Compound & Space group & System & Functional & Remark & Result \\
\hline
Ti7Sn4(110) surface & C2/m, no. 12 & - & DFT (r2SCAN) & - & r²SCAN adsorption energy E_ads of molecularly adsorbed H2O -1.08 eV \\
Ti2Si2O7 & C2/m, no. 12 & neutral oxygen vacancy (V_O), O-rich & r2SCAN+U & - & formation energy E_f 5.55 eV \\
Ti3C2 & C2/m, no. 12 & - & DFT (r2SCAN) & - & magnetization M 0.00 μB per atom \\
KLaSi(CN2)4 & P21212, no. 18 & - & DFT (r2SCAN) & - & calculated density 2.44 g/cc; energy above the convex hull of competing phases 27 meV atom⁻¹; atomisation energy per atom 5.83 eV/atom \\
ordered ZnSiSb0.5As1.5 & C2, no. 5 & - & hybrid DFT (HSE06) & - & calculated band gap Eg 1.39 eV \\
CaPtGe2 & Immm, no. 71 & - & DFT (r2SCAN) & - & volume 19.7 Å³/atom \\
ordered Sc0.25Al0.75N & Cm, no. 8 & silicon atom occupying a nitrogen lattice site (Si_N) & the study of a defect (r2SCAN, along one configuration coordinate) & - & defect luminescence FWHM at 300 K 0.53 eV; HR factor of the defect 8.4 \\
Mn6AlGe & C2/m, no. 12 & - & r2SCAN+rVV10 & - & modulus of elasticity in shear 87 GPa; Young's modulus 211 GPa \\
ordered Sn0.875Ge0.125O2 & Immm, no. 71 & no spin & r2SCANh & - & calculated band gap Eg 2.78 eV \\
columbite-type CdV2O6(010) surface & - & - & r2SCAN+rVV10 & - & VBM depth below vacuum 8.07 eV \\
MnNi2(116) surface & I41/amd, no. 141 & - & RPBE & - & E_ads(O) from RPBE -0.57 eV; DFT-RPBE CO adsorption energy -1.49 eV; DFT-RPBE adsorption energy of atomic oxygen minus that of CO 0.92 eV \\
CrPd6Te2(001) surface & I-4m2, no. 119 & - & DFT (r2SCAN) & - & surface energy per unit area 0.12 J/m2 \\
Zr2GeN & P63/mmc, no. 194 & iron interstitial (Fe_i) & DFT (r2SCAN) & with the framework broken & binding energy of a single interstitial Fe atom -0.74 eV \\
V2Rh5Si & P4/mmm, no. 123 & - & DFT (r2SCAN) & the magnetic order is undecided & max. atomic moment 0.38 Bohr magnetons; magnetization 0.05 T; Fermi-level spin polarization magnitude 8 %; energetic preference for ferromagnetism over the lowest-lying alternative ordering 1 meV per magnetic atom \\
LaNi2AsO6(-111) surface & P1, no. 1 & - & r2SCAN+U+rVV10 & - & surface energy per unit area 1.16 J/m2 \\
ThCr2Si2-type LaCo2Si2 & I4/mmm, no. 139 & - & DFT (r2SCAN) & - & E_form of the lowest-energy stoichiometric antisite pair 2.46 eV \\
Ga4GeSb2Te & I-42m, no. 121 & - & the study of doping limits (r2SCAN+rVV10, against HSE06's band edges) & - & n-type doping limit below the conduction band minimum 0.58 eV; lowest Fermi level attainable by p-type doping, referenced to the VBM -0.05 eV \\
ScNi4Zn & F-43m & - & r2SCAN+rVV10 & - & calculated density 7.74 g/cc; energy above the convex hull of competing phases -31 meV atom⁻¹; atomisation energy per atom 4.64 eV/atom; electronic DOS g(EF) 0.59 per eV per atom \\
IrB2 & Pmmn, no. 59 & single palladium impurity atom & DFT (r2SCAN) & - & solution energy of Pd on the Ir site 0.93 eV; solution energy of Pd on the Ir site at saturation 1.34 eV; Pd_Ir defect relaxation volume ΔV_rel 0.6 Å3 \\
Mg2HgS3 & Cmc21, no. 36 & - & r2SCAN+rVV10 & - & mean surface energy of the equilibrium morphology 0.62 J/m2; particle flatness (Wulff model) 1.01; 5 nm particle formation energy -1.041 eV/atom \\
Ni7Zn6Ge2 & Fd-3m, no. 227 & - & DFT (r2SCAN) & - & compression modulus 159 GPa \\
KCa(CO3)F & P-6m2, no. 187 & - & r2SCAN+rVV10 & - & calculated density 2.68 g/cc; energy above the convex hull of competing phases 4 meV atom⁻¹; atomisation energy per atom 5.56 eV/atom \\
Rb2Ga2B2P4O16(OH)2 & P1 & - & DFT (r2SCAN) & - & magnetization M 0.00 μB per atom \\
Ni31Si12 & P321 & interstitial F & DFT (r2SCAN) & with the framework broken & binding energy of a single interstitial F atom -0.05 eV \\